DFT results

## MgCdZn2O4 (Cmmm), +2.25% shear strain between [010] and [001]
SevenNet-0 (machine-learned potential) results
lowest optical phonon at the zone centre (negative if imaginary): 24.87 cm⁻¹

## Mg2SnSiN4 (I-42m), P = 15 GPa
HSE results
calculated band gap: 3.23 eV

## W7Cu (C2/m), lattice parameters set to W7Ag values
r²SCAN results
density of states within about 0.2 eV of the Fermi level: 0.442 states/eV per atom

## Cd2HgZnS4 (R3m)
GGA-PBEsol results
hole mass (harmonic mean over directions): 0.221 m_e
shear modulus (Hill average): 19.26 GPa
Young's modulus (Hill average): 52.49 GPa
elastic constant C11: 91.53 GPa
elastic constant C12: 47.69 GPa

## ordered AlAs0.4Sb0.6 (R3m)
PET-OMat-S (machine-learned potential) results
shear modulus (Hill average): 31.04 GPa
Young's modulus (Hill average): 78.29 GPa
elastic constant C11: 99.42 GPa
elastic constant C12: 33.65 GPa
elastic constant C13: 28.63 GPa
elastic constant C33: 111.4 GPa

## YIn3O6 (R3)
DFT-LDA results
remark: doubtful: it includes the strain energy of another functional's geometry
formation energy: -2.41 eV/atom

## Ca2Pt2Sn (Immm)
PET-MAD-S 1.6 (machine-learned potential) results
lowest optical phonon at the zone centre (negative if imaginary): 62.98 cm⁻¹

## Zn2HgSe2Te (Cm)
r2SCAN+rVV10 results
volume: 26.3 Å³/atom

## Ba3Sc4O9 (R-3), +1.5% biaxial strain in the (11-20) plane
r²SCAN results
volume: 14.7 Å³/atom

## Sc4CuAgGa6 (Fmm2)
HSE results
calculated band gap: 0.00 eV

## PtRh4Au4 (I4/mmm)
BEEF-vdW results
spin polarisation near the Fermi level: -23.15 %
largest spin moment on one atom: 0.845 μB
energy of mixing from Pt5Au4 and Rh5Au4 in the I4/mmm structure: -5.533 meV/atom

## Ti2RhAl3 (P3m1)
r²SCAN results
density: 4.882 g/cm³
mean distance to the nearest neighbour: 2.677 Å
lattice constant a: 2.898 Å
lattice constant c: 13.08 Å
mean distance from the Rh site to its 12 nearest neighbours: 2.725 Å

## Ta4Nb4MnFe (Cmmm)
WC results
calculated band gap: 0.00 eV

## ZrSn3TeSe7 (Pm)
rev-vdW-DF2 results
remark: doubtful: it includes the strain energy of another functional's geometry
formation energy: -0.49 eV/atom

## ordered Hf0.5Ti0.5Au (P4mm)
PBEsol+DMFT results
largest lasting moment of a d shell in the paramagnet: 0.134 μB
largest instantaneous moment of a d shell: 1.647 μB
mass enhancement of the quasiparticles: 1.091

## GaAlIn2Sb4 (Cm)
r²SCAN results
mean distance from the In site to its 4 nearest neighbours: 2.823 Å